DFT results

Formula	Space group	System	Functional	Remark	Result
monoclinic HfO2	P21/c	F on O's site next to interstitial H, on the O site with 3 Hf neighbours at a mean 2.08 Å, net spin 0 μB at charge +2 and 1 μB at charge +1	HSE06	one charge is never the lowest (negative U); the pair isn't bound at some charges	charge-state transition level (+1/+2) referenced to the VBM 5.32 eV; charge-state transition level (+1/+2) under the CBM 0.40 eV
4H-SiC	-	F on the C site, most favourable atomic arrangement for each defect charge	DD-r2SCAN	its two charges lie on unlike sites or axes; not checked against measurements	charge-state transition level (+1/+3) referenced to the VBM 1.18 eV; shift per unit pressure of the (+3/+1) defect level measured from the valence band edge, ET − EV -1 meV/GPa; rate of change with pressure of EC − ET for the (+3/+1) level 4 meV/GPa